LaFe2Si2 (100) (I4/mmm), 8.1-Å-thick slab
functional: rVV10
remark: doubtful
density of states N(E) averaged over approximately E_F ± 0.2 eV: 1.417 states/eV per atom

Hg3Zn2CdS3Se3 (10-10) (P31m), 18.5-Å-thick slab
functional: LDA
IP: 5.56 eV

PtPdSi (I-4m2), (100) surface, 4.1 Å film
functional: MACE-MPA-0 (machine-learned potential)
remark: doubtful
surface energy σ: 1.24 J/m^2

Pb2SSe (P4mm), (110) surface, 18.4 Å film
functional: PBEsol
surface energy σ: 0.26 J/m^2

Ti2VC3 (Immm)
functional: PBEsol
E_form: -0.79 eV per atom

TiSi, film, in (010) orientation,, around 8 angstroms thick, outermost titanium swapped out for tantalum
functional: PBEsol
average nearest-neighbour interatomic distance: 2.623 angstrom
thickness excluding van der Waals radii: 6.371 angstrom
minimum distance d_min from a substitution site to any atom in the rest of the slab: 2.623 angstrom

Ga4Al2N5P (P3m1)
functional: r2SCAN
density of states N(E) averaged over approximately E_F ± 0.4 eV: 0.040 states/eV per atom

Co3S4 (I4_1/amd), iron-for-cobalt substitution (6-fold site), 1 of 12 replaced
functional: r2SCAN
remark: doubtful: the cells may differ in a second way, such as a distortion that only some of them made, so their differences needn't come from the stated change
substitution energy E_sub: -0.84 eV